DFT results

HSE06 on r2SCAN geometries run on non-crystalline In-Zn oxide of metal composition In:Zn = 1:2, O atom (bonded to 2 In and 2 Zn at 1.97 to 2.23 Å), pristine, quenched model 6 (remark: such values missed their lab check; a learned potential made the glass) finished: nuclear quadrupole coupling constant C_Q of ¹⁷O = 2.14 MHz
HSE06 on r2SCAN geometries run on amorphous mixed oxide of indium, gallium and zinc in the atomic proportions 2:3:1, O atom (bonded to 2 In, 1 Ga and 1 Zn at 1.85 to 2.36 Å), pristine, quenched model 3 (remark: such values missed their lab check; a learned potential made the glass) finished: nuclear quadrupole coupling constant C_Q of ¹⁷O = 4.21 MHz
LAK on r2SCAN geometries run on amorphous mixed oxide of indium, gallium and zinc in the atomic proportions 2:1:3, O atom (bonded to 2 In and 1 Ga; 3.93 Å from the defect) at interstitial H (charge -1; as a hydroxyl; nearest metals Zn at 2.3 Å, In at 2.5 Å, Zn at 2.6 Å, In at 2.8 Å and In at 2.8 Å) (remark: such values missed their lab check; a learned potential made the glass; it may ionize in a larger cell; metals trap two of the electrons, and in HSE06 such forms are almost never as stable as charge +1) finished: nuclear quadrupole coupling constant C_Q of ¹⁷O = 3.75 MHz
DFT (r2SCAN) run on amorphous In-Ga oxide (In:Ga = 2:1), O atom (bonded to 3 In and 1 Ga at 1.93 to 2.49 Å), defect-free, quenched sample 4 (remark: such values missed their lab check; a learned potential made the glass; the sign means little, as η is near 1) finished: nuclear quadrupole coupling constant C_Q of ¹⁷O = 3.83 MHz, ηQ = 0.94
DFT (r2SCAN) run on amorphous In-Ga-Zn oxide (In:Ga:Zn = 3:1:1), O atom (bonded to 2 In and 2 Zn at 1.98 to 2.13 Å), defect-free, quenched sample 5 (remark: such values missed their lab check; a learned potential made the glass) finished: nuclear quadrupole coupling constant C_Q of ¹⁷O = -1.87 MHz, ηQ = 0.23
HSE06 on r2SCAN geometries run on non-crystalline Ga-Zn oxide of metal composition Ga:Zn = 1:1, O atom (bonded to 3 Ga at 1.84 to 1.89 Å), pristine, quenched model 6 (remark: such values missed their lab check; a learned potential made the glass) finished: nuclear quadrupole coupling constant C_Q of ¹⁷O = 6.07 MHz
DFT (r2SCAN) run on non-crystalline In-Ga oxide of metal composition In:Ga = 1:5, O atom (of a hydroxyl; neighbours Ga at 1.87 Å (which has 4 O), Ga at 1.99 Å (5 O); H at 0.969 Å; 0.97 Å from the defect) at interstitial H (charge +1; as a hydroxyl; nearest metals Ga at 2.4 Å, Ga at 2.5 Å, Ga at 2.6 Å, Ga at 3.0 Å and Ga at 3.4 Å) (remark: such values missed their lab check; a learned potential made the glass; the sign means little, as η is near 1) finished: nuclear quadrupole coupling constant C_Q of ¹⁷O = 6.84 MHz, ηQ = 0.96
DFT (r2SCAN) run on amorphous mixed oxide of indium, gallium and zinc in the atomic proportions 1:4:1, O atom (bonded to 3 Ga; 2.96 Å from the defect) at interstitial H (charge +1; as a hydroxyl; nearest metals Ga at 2.4 Å, In at 2.7 Å, Ga at 3.0 Å, Zn at 3.1 Å and Ga at 3.4 Å) (remark: such values missed their lab check; a learned potential made the glass) finished: nuclear quadrupole coupling constant C_Q of ¹⁷O = 4.33 MHz, ηQ = 0.54
DFT (r2SCAN) run on amorphous mixed oxide of indium, gallium and zinc in the atomic proportions 3:2:1, O atom (bonded to 3 In and 2 Zn; 3.55 Å from the defect) at interstitial H (charge +1; as a hydroxyl; nearest metals In at 2.3 Å, In at 2.5 Å, In at 2.6 Å, Zn at 2.7 Å and In at 2.8 Å) (remark: such values missed their lab check; a learned potential made the glass; the sign means little, as η is near 1) finished: nuclear quadrupole coupling constant C_Q of ¹⁷O = -1.20 MHz, ηQ = 0.94
HSE06 on r2SCAN geometries run on non-crystalline Ga-Zn oxide of metal composition Ga:Zn = 2:1, O atom (bonded to 4 Ga; to 3 Ga without the defect; 2.65 Å from the defect) at an O vacancy holding two H (charge 0; as two H on metals; the missing O was bonded to 3 Ga; nearest metals Ga at 1.8 Å, Ga at 2.1 Å, Ga at 2.2 Å, Zn at 3.4 Å and Ga at 3.5 Å) (remark: such values missed their lab check; a learned potential made the glass) finished: nuclear quadrupole coupling constant C_Q of ¹⁷O = 4.22 MHz
HSE06 on r2SCAN geometries run on amorphous Ga-Zn oxide (Ga:Zn = 1:5), O atom (neighbours Ga at 1.82 Å (which has 3 O), Ga at 1.88 Å (4 O), Zn at 2.05 Å (4 O); 2.54 Å from the defect) at an O vacancy holding one H (charge +1; as H on metal; the missing O was bonded to 1 Ga and 3 Zn; nearest metals Ga at 1.8 Å, Zn at 2.1 Å, Zn at 2.6 Å, Zn at 2.8 Å and Ga at 3.2 Å) (remark: such values missed their lab check; a learned potential made the glass) finished: nuclear quadrupole coupling constant C_Q of ¹⁷O = 5.29 MHz, ηQ = 0.68
LAK on r2SCAN geometries run on non-crystalline In-Ga oxide of metal composition In:Ga = 1:2, O atom (bonded to 1 In and 2 Ga; 2.44 Å from the defect) at interstitial H (charge +1; as a hydroxyl; nearest metals Ga at 2.4 Å, In at 2.6 Å, Ga at 3.1 Å, Ga at 3.2 Å and In at 3.2 Å) (remark: such values missed their lab check; a learned potential made the glass; includes a lasting rearrangement of the glass) finished: nuclear quadrupole coupling constant C_Q of ¹⁷O = 4.58 MHz
DFT (r2SCAN) run on amorphous In-Ga-Zn oxide (In:Ga:Zn = 1:3:6), O atom (bonded to 2 Ga and 1 Zn at 1.83 to 1.95 Å), defect-free, quenched sample 5 (remark: such values missed their lab check; a learned potential made the glass) finished: nuclear quadrupole coupling constant C_Q of ¹⁷O = 5.12 MHz, ηQ = 0.85
HSE06 on r2SCAN geometries run on amorphous In-Zn oxide (In:Zn = 5:1), O atom (bonded to 4 In; 3.06 Å from the defect) at an O vacancy (charge +2; the missing O was bonded to 3 In; nearest metals In at 2.3 Å, In at 2.4 Å, In at 2.4 Å, In at 3.2 Å and In at 3.5 Å) (remark: such values missed their lab check; a learned potential made the glass) finished: nuclear quadrupole coupling constant C_Q of ¹⁷O = -0.99 MHz
HSE06 on r2SCAN geometries run on amorphous Ga-Zn oxide (Ga:Zn = 5:1), O atom (bonded to 2 Ga and 1 Zn; 3.78 Å from the defect) at interstitial H (charge -1; as a hydroxyl; nearest metals Ga at 2.5 Å, Ga at 2.5 Å, Ga at 2.5 Å, Zn at 2.6 Å and Ga at 3.2 Å) (remark: such values missed their lab check; a learned potential made the glass; metals trap two of the electrons; the sign means little, as η is near 1) finished: nuclear quadrupole coupling constant C_Q of ¹⁷O = -4.57 MHz
HSE06 on r2SCAN geometries run on non-crystalline Ga-Zn oxide of metal composition Ga:Zn = 1:2, O atom (bonded to 4 Zn; 2.91 Å from the defect) at an O vacancy holding two H (charge 0; as two H on metals; the missing O was bonded to 4 Zn; nearest metals Zn at 1.6 Å, Zn at 1.8 Å, Zn at 2.3 Å, Zn at 2.6 Å and Zn at 3.4 Å) (remark: such values missed their lab check; a learned potential made the glass) finished: nuclear quadrupole coupling constant C_Q of ¹⁷O = 1.85 MHz